Computed values

Task: estimate the r²SCAN result for Ti$_{4}$MnFe$_{2}$Pd (P4/mmm) (remark: doubtful: it includes the strain energy of another functional's geometry).
Answer: mixing energy relative to Ti$_{4}$Mn$_{3}$Pd and Ti$_{4}$Fe$_{3}$Pd in the P4/mmm structure -4.322 meV atom⁻¹